Simulation summary

crystal  symmetry  system  functional  strain-induced change in total energy [meV/atom]  longitudinal stress in uniaxial tension (+) or compression (−) [GPa]
HfZr2N  C2  -1% uniaxial strain along [100]  MACE-MPA-0 (machine-learned potential)  0.924  -1.644